Calculated properties

AlSe, sheet, +0.75% uniaxial strain along a shortest lattice vector
functional: DFT (LDA)
effective mass of electrons: 0.34 mₑ

Hg2ClI in I4mm, +2% uniaxial strain along [110]
functional: HSE06@PBE
theoretical band-gap energy: 2.6 eV